{"compound": "Sb in a dilute Cu–Sb alloy at 750 °C and −1.5 GPa", "method": "LDA", "remark": "positive pressure is hydrostatic tension", "solute–vacancy exchange migration energy Em [eV]": 0.494, "lattice relaxation volume of the solute [Å^3]": 11.0, "hopping attempt frequency [THz]": 3.57, "log base 10 of the solute diffusivity in square centimeters per second": -10.55}
{"compound": "Tl in a dilute Cu–Tl alloy at 500 °C and −0.5 GPa", "method": "DFT (PBEsol)", "remark": "positive pressure is hydrostatic tension", "solute–vacancy exchange migration energy Em [eV]": 0.296, "lattice relaxation volume of the solute [Å^3]": 11.5, "hopping attempt frequency [THz]": 2.31}